Computed values

compound, symmetry, method, remark, result
Ba3InGa2O8, No. 12, r²SCAN, -, me* 5.80 m_0
C13H14CdCl2N2, No. 13, r²SCAN+rVV10, -, average Bader charge of N -1.20 e; average Bader charge of H 0.16 e; average Bader charge of Cd 1.21 e; average Bader charge of C 0.03 e; average Bader charge of Cl -0.70 e
Hf4InGaC2, P-6m2, r²SCAN, -, electron occupation of the 5d subshell per hafnium atom 2.9; barycentre of the filled part of the Hf 5d band referenced to the Fermi energy -2.78 eV; electron occupation of the 5s subshell per indium atom 1.1; barycentre of the filled part of the In 5s band referenced to the Fermi energy -5.45 eV; electron occupation of the 5p subshell per indium atom 2.3; barycentre of the filled part of the In 5p band referenced to the Fermi energy -2.61 eV
LiMgIrO4, No. 74, r²SCAN, -, energy separation to the next valence band of the same spin 0.00 eV
Sr2MgCrN4, No. 59, r²SCAN, -, shortest Cr–N distance 1.73 Å; shortest Mg–N distance 2.04 Å; shortest Sr–N distance 2.53 Å
Ta2Ni, Fmmm, r²SCAN, -, unscreened Drude plasma energy 5.79 eV; lowest of the three principal unscreened plasma energies 4.91 eV; lowest plasmon energy 21.09 eV; plasmonic figure of merit −ε′/ε″ at 633 nm 0.39; opaque-surface solar absorptance α_sol 35 %; luminous transmittance of a 10 nm thick film 22 %
YV6Sn4, No. 166, r²SCAN, "With all its spins parallel, the crystal lies 53 meV per spin above this order in r2SCAN, which is far more than in the model. So its spins don't follow the model, and none of these values can be relied on", paramagnetic Curie–Weiss temperature 3610 K
CrAsTe4, No. 10, r²SCAN+rVV10, -, average Bader charge of Cr 0.94 e; average Bader charge of As 0.13 e; average Bader charge of Te -0.27 e